DFT results

cobalt (space group P6_3/mmc, #194), cleavage fracture along a (0001) sheet of B_i defects, 4.78 B per nm² or 1 per 4 primitive cells of the plane, neutral cell, cut between atomic planes 1.98 Å apart by DFT (PBEsol) (remark: not checked against measurements; a lower form of the guests in the crystal wasn't tried) → change in relaxed work of separation per B atom (bulk-to-surface segregation energy, negative if embrittling) -0.02 eV, relative shift of the relaxed separation work from the pure-crystal value -0.3 %, relaxed work of separation W_sep (both surfaces combined) 5.05 J/m2
titanium nitride (space group Fm-3m, #225), cleavage fracture along a (100) sheet of B_i defects, 2.79 B per nm² or 1 per 4 primitive cells of the plane, neutral cell, cut between atomic planes 2.12 Å apart, with Ti and N outermost on both sides by PBEsol on rescaled r2SCAN geometries (remark: not checked against measurements; may be of another magnetic state) → change in relaxed work of separation per B atom (bulk-to-surface segregation energy, negative if embrittling) -2.77 eV, relative shift of the relaxed separation work from the pure-crystal value -42.1 %, relaxed work of separation W_sep (both surfaces combined) 1.724 J/m2